Computed values

* cubic Nb₃Te(110) on a tungsten(110) [Im3̄m] substrate, lattice match 2: r²SCAN+rVV10 separation work 5.33 J/m^2, shortest interatomic distance across the interface 2.55 Å, work function difference (Nb₃Te minus W) -1.43 eV
* cubic magnesium stannide (111) on a hexagonal tungsten diselenide (0001) substrate: r²SCAN+rVV10 separation work 0.365 J/m^2, shortest interatomic distance across the interface 2.88 Å, interfacial dipole -0.390 eV
* cubic chromium(111) on an orthorhombic ZrGeTe₄(010) substrate: r²SCAN+rVV10 (remark: this method failed a lab check: work of separation) separation work 2.20 J/m^2
* orthorhombic Cu₂HgSiS₄(110) on a rhombohedral copper indium oxide (011̄2) substrate: r²SCAN+rVV10 separation work 0.617 J/m^2, shortest interatomic distance across the interface 2.60 Å, interfacial dipole 0.300 eV
* rhombohedral PdCoO₂(011̄2) on a hexagonal aluminum nitride (0001)A substrate, lattice match 2: r²SCAN+rVV10 (remark: this method failed a lab check: work of separation) separation work 2.59 J/m^2
* orthorhombic indium monosulfide (100) on a tetragonal copper aluminum disulfide (101) substrate: r²SCAN+rVV10 separation work 0.324 J/m^2, shortest interatomic distance across the interface 2.25 Å, interfacial dipole 0.281 eV
* tetragonal manganese aluminum (001) on a cubic gold(100) substrate, lattice match 3: r²SCAN+rVV10 separation work 3.82 J/m^2, shortest interatomic distance across the interface 2.74 Å, work function difference (MnAl minus Au) -1.46 eV
* orthorhombic La₃TaO₇(100) on an orthorhombic silver(III) oxide (010) substrate: r²SCAN+rVV10 separation work 1.92 J/m^2, shortest interatomic distance across the interface 2.01 Å, interfacial dipole -3.27 eV
* hexagonal palladium monotelluride (101̄0) on a cubic TiRe(100) substrate: r²SCAN+rVV10 separation work 3.16 J/m^2, shortest interatomic distance across the interface 2.62 Å, work function difference (PdTe minus TiRe) 0.277 eV
* trigonal platinum diselenide (0001) on a cubic aluminum(111) substrate: r²SCAN+rVV10 separation work 0.697 J/m^2, shortest interatomic distance across the interface 2.63 Å, work function difference (PtSe₂ minus Al) 0.835 eV
* trigonal BaMg₂P₂(101̄1) on a cubic strontium zirconate (110) substrate, lattice match 2: r²SCAN+rVV10 separation work 0.939 J/m^2, shortest interatomic distance across the interface 1.93 Å, interfacial dipole -0.359 eV
* P-3m1 Co2AlSi2(0001) on P63/mmc Ti(0001): r²SCAN+rVV10 separation work 4.33 J/m^2, shortest interatomic distance across the interface 2.47 Å, work function difference (Co₂AlSi₂ minus Ti) 0.406 eV
* cubic silver(110) on a tetragonal strontium disulfide (100) substrate, lattice match 3: r²SCAN+rVV10 (remark: this method failed a lab check: work of separation) separation work 0.986 J/m^2
* I-42d ZnCN2(110) on I-42d CuGaS2(101): r²SCAN+rVV10 separation work 1.18 J/m^2, shortest interatomic distance across the interface 1.99 Å, interfacial dipole -0.485 eV
* cubic cobalt(II) oxide (100) on a cubic indium phosphide (100) substrate: r²SCAN+rVV10 separation work 0.988 J/m^2, shortest interatomic distance across the interface 2.22 Å, interfacial dipole -0.430 eV
* tetragonal copper indium sulfide (110) on a tetragonal bismuth oxyfluoride (001) substrate: r²SCAN+rVV10 separation work 0.518 J/m^2, shortest interatomic distance across the interface 2.18 Å, interfacial dipole 1.05 eV
* cubic gallium phosphide (100) on a tetragonal Bi₂OS₂(001) substrate: r²SCAN+rVV10 separation work 1.13 J/m^2, shortest interatomic distance across the interface 2.15 Å, interfacial dipole 1.41 eV
* monoclinic molybdenum ditelluride (001) on an orthorhombic niobium monoboride (001) substrate: r²SCAN+rVV10 separation work 1.23 J/m^2, shortest interatomic distance across the interface 2.69 Å, work function difference (MoTe₂ minus NbB) 1.30 eV
* Ag(111) on SnO2(100) (rutile structure): r²SCAN+rVV10 (remark: this method failed a lab check: a work of adhesion's change between two substrates) ideal work of separation (W_sep) 0.990 J/m^2, adhesion work (no more than twice the surface energy of the metal) 0.991 J/m^2, contact angle θ 102 °
* P63/mmc AuSn(0001) on R-3m KPrO2(0001): r²SCAN+rVV10 (remark: this method failed a lab check: work of separation) separation work 0.386 J/m^2
* cubic Ni₃Ge(100) on a trigonal platinum disulfide (0001) substrate: r²SCAN+rVV10 (remark: this method failed a lab check: work of separation) separation work 2.34 J/m^2
* cubic ruthenium aluminide (100) on an orthorhombic AgCu₂PS₄(010) substrate: r²SCAN+rVV10 (remark: this method failed a lab check: work of separation) separation work 3.12 J/m^2
* cubic beryllium telluride (110) on a cubic strontium zirconate (100) substrate, lattice match 2: r²SCAN+rVV10 separation work 0.749 J/m^2, shortest interatomic distance across the interface 1.48 Å, interfacial dipole 2.18 eV
* Pm-3m VIr3(110) on Fm-3m Rh2P(110): r²SCAN+rVV10 separation work 4.65 J/m^2, shortest interatomic distance across the interface 2.38 Å, work function difference (VIr₃ minus Rh₂P) -0.188 eV